First-principles data

When the reaction H2S(g) → SH* + H* (dissociative adsorption; SH goes to the In atom and H to the P atom) at two bonded surface atoms (bare In and bare P) on clean cation-polar (A) InP(111)-2×2 surface (1.80 nm² surface cell) is calculated with r2SCAN+rVV10, the QTAIM (Bader) charge of the reacting In atom at the transition state is 0.96 e, the QTAIM (Bader) charge of the reacting P atom at the transition state is -0.74 e, the QTAIM (Bader) charge of the reacting S atom at the transition state is -0.34 e and the QTAIM (Bader) charge of the reacting H atom at the transition state is 0.12 e.